crystal  symmetry  method  D(E) averaged from about 0.2 eV below to about 0.2 eV above EF [states/eV per atom]  average Fermi velocity [10⁵ m/s]
tetragonal MoSi2  P4/mmm  GGA-PBEsol  0.644  3.230